r2SCAN+rVV10 predicts that a slab model of the monoclinic ZrO₂ (011) surface (P21/c, free-standing, 7 cation layers) (pristine surface) (remark: not checked against measurements) has an effective coordination number in cation layer 7 (counted from the face with the higher vacuum level) of 5.2. r2SCAN+rVV10 predicts that a slab model of the monoclinic Hf₀.₅Zr₀.₅O₂ (110) surface (P21/c, free-standing, 16 cation layers) (Hf planes alternating with Zr planes, no capping or adsorbates) (remark: not checked against measurements) has an effective coordination number in cation layer 7 (counted from the face with the higher vacuum level) of 6.7, an effective coordination number in cation layer 8 (counted from the face with the higher vacuum level) of 6.7, an effective coordination number in cation layer 9 (counted from the face with the higher vacuum level) of 6.7, an effective coordination number in cation layer 10 (counted from the face with the higher vacuum level) of 6.7, an effective coordination number in cation layer 11 (counted from the face with the higher vacuum level) of 6.7 and an effective coordination number in cation layer 12 (counted from the face with the higher vacuum level) of 6.7. r2SCAN+rVV10 predicts that a slab model of the monoclinic HfO₂ (011) surface (P21/c, free-standing, 7 cation layers) (pristine surface) (remark: not checked against measurements) has an effective coordination number in cation layer 7 (counted from the face with the higher vacuum level) of 5.3.